DFT results

gaseous Co(tmeda), name: (tetramethylethylenediamine)cobalt by B2GP-PLYP-D3(BJ)//ωB97X-D3(BJ) (remark: not checked against measurements) -> E(neutral) − E(anion) at the optimised anion geometry (weakly bound fragments) 0.82 eV
the gas-phase reaction SiMeF3 → SiF3 + Me by PBE0-D3(BJ) -> bond dissociation enthalpy at 298 K 414.7 kJ mol⁻¹, molar reaction entropy Δ_rS_m at 298 K and 1 bar 163 J/(mol K)
gas-phase fragmentation reaction [WCl(NH₂)]⁺ → [NH₂]⁺ + WCl by ωB97M-V//ωB97X-D3(BJ) (remark: not checked against measurements) -> 0 K dissociation energy 8.02 eV
Ru(CH₂CHCHCH)* → Ru* + CH₂CHCHCH* on the Ru(101̄5) surface by RPBE//rev-vdW-DF2 (remark: the top lies below the separated reactants or products) -> activation barrier relative to the adsorbed reactant 0.64 eV
gas-phase dissociative electron attachment e⁻ + Hf(SiH3)(OMe)3 → Hf(OMe)3⁻ + SiH3 by r2SCAN-D4//ωB97X-D3(BJ) (remark: not checked against measurements) -> thermodynamic threshold energy at 0 K 2.50 eV
dissociation of adsorbed PO into adsorbed O and P on Ni/Si-terminated NiSi(111) by harmonic transition-state theory on r2SCAN+rVV10//rev-vdW-DF2 (remark: the same calculation in rev-vdW-DF2 missed its lab check on barriers; no saddle, as the path falls straight to the products) -> log10(kf/s⁻¹) at 200 °C 9.7, log10(kf/s⁻¹) at 300 °C 10.2, log10(kf/s⁻¹) at 400 °C 10.6, log10 of the reverse rate coefficient in s⁻¹ per surface site at 300 °C, for unit coverages of the reacting species 2.5
amorphous indium zinc oxide with an atomic In:Zn ratio of 5:1, O atom (bonded to 3 In; 3.49 Å from the defect) at an O vacancy (charge +2; the missing O was bonded to 3 In and 1 Zn; nearest metals Zn at 2.5 Å, In at 2.6 Å, In at 2.7 Å, In at 2.7 Å and In at 3.0 Å) by r²SCAN (remark: not checked against measurements; a learned potential made the glass; without the cell's charged background, about 0.2 eV higher per unit of positive charge; with the core hole its sign may differ) -> initial-state ΔBE(O 1s) vs. the O mean in the defect-free film 0.53 eV, initial-state chemical shift of the O 1s XPS binding energy from the same atom's defect-free value 0.18 eV
AlCo (Pm3̄m, No. 221), self-supporting film (orientation (110), thickness 3.99 nm), 20 atomic layers by GGA-PBEsol -> electronic density of states at the Fermi energy, N(EF) 0.363 states/(eV atom)
NH₂OH binding to [Fe(NH₂OH)(H₂O)₅]³⁺ in water (giving [Fe(NH₂OH)₂(H₂O)₄]³⁺ + H₂O), ligand, in any protonation state: hydroxylamine by PBE0-D3(BJ)/SMD//B3LYP-D4 with no outer waters (remark: the same calculation in ωB97M-V/SMD missed its lab check; the method's mean absolute error on like measurements is 8.8 log units) -> log10 of the association constant at 25 °C 7.2
gas-phase reaction Cd(OtBu)2 → Cd(OH)(OtBu) + Me2C=CH2 by r2SCAN-D4//PBE0-D3(BJ) (remark: not checked against measurements) -> ΔH_rxn at 298 K 66.8 kJ mol⁻¹
CO on Si-terminated TaSi₂(101̄2) by rev-vdW-DF2 -> minimum bond length from adsorbed-species carbon to surface tantalum 2.12 angstrom, length of the C–O bond in the adsorbed state 1.16 angstrom
Ti(cyclo[CCHCHCHCH])Cp adsorbed on Si-terminated C54-TiSi2(111) by r2SCAN+rVV10//rev-vdW-DF2 (remark: the same calculation in rev-vdW-DF2 missed its lab check) -> formation energy with Ti(s), CH₄(g) and H₂(g) as reference states 10.13 eV
ZrO₂ in the tetragonal P42/nmc structure with Al replacing 6.25% of the cations, charge-balanced by vacancies on 1.56% of the O sites, clamped to the polar phase's (111) plane at +1% biaxial strain, in its own lowest orientation, one quasi-random Zr30Al2O63 cell by r2SCAN+rVV10 -> average effective coordination number of Al 4.0, d_mean(Al), bond length 1.835 angstrom, average effective coordination number of Zr 6.3, d_mean(Zr), bond length 2.141 angstrom, average effective coordination number of O 3.0, d_mean(O), bond length 2.112 angstrom
NbPtSi (Pnma, No. 62), r2SCAN structure, axes b < a < c by LAK + Boltzmann transport with a constant mean free path (remark: the same calculation in r2SCAN missed its lab check) -> ordinary Hall coefficient for B ∥ a and ωcτ ≪ 1 at 295 K (RH < 0 for electrons) -2.71 ×10⁻¹⁰ m³/C, low-field ordinary Hall constant at 295 K for a field applied along the b direction (positive if hole-like) -6.82 ×10⁻¹⁰ m³/C, normal Hall coefficient at 295 K in a weak magnetic field parallel to c (negative for n-type conduction) -0.157 ×10⁻¹⁰ m³/C, ordinary ⟨RH⟩ (295 K, B → 0, orientation average) -3.23 ×10⁻¹⁰ m³/C
tolbachite (Cl₂Cu) by rev-vdW-DF2 (remark: not checked against measurements; open d shells are described poorly without a U) -> harmonic formation free energy at 200 °C relative to solid Cu and gaseous Cl₂ at 1 bar -0.391 eV per atom, harmonic formation free energy at 300 °C relative to solid Cu and gaseous Cl₂ at 1 bar -0.343 eV per atom, harmonic formation free energy at 400 °C relative to solid Cu and gaseous Cl₂ at 1 bar -0.296 eV per atom
amorphous InGaZnO4 (cooled at 3 K/ps), Zn atom (bonded to 5 O; 3.29 Å from the defect) at an O vacancy holding one H (charge -1; as H on metal; the missing O was bonded to 2 Ga and 1 Zn; nearest metals Zn at 1.4 Å, Ga at 1.4 Å, Ga at 2.0 Å, Zn at 3.4 Å and Zn at 3.7 Å) by LAK on r2SCAN geometries (remark: such values missed their lab check; a learned potential made the glass; it may ionize in a larger cell; metals trap two of the electrons, and in HSE06 such forms are almost never as stable as charge +1) -> C_Q(⁶⁷Zn) -33.1 MHz